{"compound": "conversion of adsorbed IrCl(CO)3 and adsorbed AlI3 into adsorbed Ir(CO)3 and adsorbed AlClI3 on Al/Ir-terminated IrAl(110)", "method": "harmonic transition-state theory on r2SCAN+rVV10//rev-vdW-DF2", "remark": "the same calculation in rev-vdW-DF2 missed its lab check on barriers; a bond is so stretched that an adsorbate may be little more than its pieces; the barrier may be far too high, as the path may not begin at the reactant's lowest pose; only an estimate, as no saddle converged", "log10 of the reverse reaction rate per site in s⁻¹ at unit coverages and 300 °C": -2.9}
{"compound": "bare Ru(0001)", "system": "surface Ru atom (bonded to H and 9 Ru, and to C and Si of the adsorbate; 0.1 Å above the adsorbate-free surface's top heavy atom) beside reacted SiMe3(OEt) (split into C4H11OSi (on Ru) and CH3 (on Ru)), coverage 0.99 per nm²", "method": "r2SCAN ΔSCF on r2SCAN+rVV10 geometries", "remark": "its lab check passed, but had no case like this; other products may be lower", "Ru 3d5/2 binding energy (referenced to the Fermi level, calibrated to one measured line) [eV]": 279.76, "ΔBE(Ru 3d5/2) vs. the substrate peak [eV]": -0.23, "ΔBE_initial(Ru 3d5/2) vs. substrate peak [eV]": -0.18, "Ru 3d5/2 final-state shift vs. the substrate line [eV]": -0.05}
{"compound": "reaction Rh(MeCp)* + O* → Rh* + cyclo[C(CH3)(O)CHCHCHCH]* on Rh(111)", "method": "harmonic transition-state theory on r2SCAN+rVV10//rev-vdW-DF2", "remark": "the same calculation in rev-vdW-DF2 missed its lab check on barriers; the saddle is only one stage's, and another may be higher; a much lower path may exist; DFT didn't follow the whole path; the slab's lower magnetic state isn't used", "log10 of the forward rate constant in site⁻¹ s⁻¹ at 200 °C and unit coverages": -9.8, "log10 of the forward rate constant in site⁻¹ s⁻¹ at 300 °C and unit coverages": -5.9, "log10 of the forward rate constant in site⁻¹ s⁻¹ at 400 °C and unit coverages": -3.2, "log10 of the reverse reaction rate per site in s⁻¹ at unit coverages and 300 °C": 5.4}
{"compound": "amorphous In-Ga-Zn-O (In:Ga:Zn = 1:3:2)", "system": "O atom (neighbours Ga at 1.88 Å (which has 3 O), Ga at 1.88 Å (4 O), Zn at 1.96 Å (4 O); 2.75 Å from the defect) at an O vacancy (charge +1; the missing O was bonded to 3 In and 1 Ga; nearest metals Ga at 1.8 Å, In at 2.4 Å, In at 2.5 Å, In at 2.6 Å and Zn at 3.0 Å)", "method": "r2SCAN meta-GGA", "remark": "not checked against measurements; a learned potential made the glass; this form is never the stable one in HSE06", "¹⁷O isotropic hfcc [MHz]": -71.7, "principal value of A(¹⁷O) with the smallest magnitude [MHz]": -62.3, "principal ¹⁷O hyperfine coupling constant of intermediate magnitude [MHz]": -62.7, "¹⁷O hyperfine coupling Azz (largest-magnitude principal value) [MHz]": -90.1}
{"compound": "initially bare α-quartz SiO2(0001), closed by siloxane bridges, after adsorbing 0.7 HCl per nm²", "system": "reaction HCl(g) → HCl(surface, split or whole), 1.44 nm² cell", "method": "HSE06//r2SCAN+rVV10", "remark": "not checked against measurements; a rebuilt layer, which a real surface needn't reach", "mean ΔE_rxn from zero up to this coverage [eV]": -0.72}
{"compound": "B-doped wurtzite GaN with B on 8.33% of cation sites", "system": "stress-free, one quasi-random Ga44B4N48 cell", "method": "DFT (PBEsol)", "remark": "not checked against measurements", "low-frequency dielectric constant for E ⊥ c, clamped cell": 10.24, "clamped static relative permittivity along the c axis": 11.44}
{"compound": "isolated neutral Be–V diatomic system", "system": "lowest electronic state found, relative to the separate atoms", "method": "scalar-relativistic PBE0", "remark": "not checked against measurements", "interatomic potential at 1.3 Å [eV]": 6.179, "interatomic potential at 1.4 Å [eV]": 4.265, "interatomic potential at 1.5 Å [eV]": 2.887, "interatomic potential at 1.6 Å [eV]": 1.755, "interatomic potential at 1.8 Å [eV]": 0.409, "interatomic potential at 2 Å [eV]": -0.502}
{"compound": "oxygen-deficient ferroelectric o-phase Hf0.75Zr0.25O2 (Pca2_1), uncompensated, O-site vacancy fraction 1.56%", "system": "stress-free, one quasi-random Hf24Zr8O63 cell, single domain, axis 1 the long one and 3 along the polarization as counted from fluorite", "method": "r2SCAN+rVV10", "remark": "not checked against measurements", "elastic tensor component C11 [GPa]": 398, "elastic tensor component C22 [GPa]": 403, "elastic tensor component C33 [GPa]": 382, "elastic tensor component C23 [GPa]": 129, "elastic tensor component C13 [GPa]": 117, "elastic tensor component C12 [GPa]": 156}